compound; symmetry; functional; result
ordered Cd₀.₇₅Zn₀.₂₅Te; P4̄3m, cubic; DFT (PBE); maximum zone-centre vibrational frequency of the computational cell 152.5 cm-1
PdNi; P-6m2; DFT (PBEsol); B_0 206 GPa